Formula, Case, Theory, Remark, Stable charge with the Fermi level at the VBM of 4H-SiC [e], Stable charge with the Fermi level at the CBM of 4H-SiC [e]
a C dangling bond (backed by three Si) with added F near the interface of SiO2 on 4H-SiC(11-20), 0.9 Å into the 4H-SiC from interface 2, HSE06, one site in one model; shallow levels aren't counted; a lower structure may be missing; the passivant doesn't stay bonded at the defect; the defect moves or rebonds away from this site; its rebonding leaves an atom further out short of a bond; its depth differs with its charge, 0.00, -2
Si vacancy near the interface of Al2O3 on the (0001) face of 4H-SiC, "in 4H-SiC, 1.4 Å from C-face Al2O3/4H-SiC(000-1) interface 2, site coordinated by 4 C", HISS, one site in one model; shallow levels aren't counted; the defect moves or rebonds away from this site; includes a wider rearrangement of the stack, 2, 0.00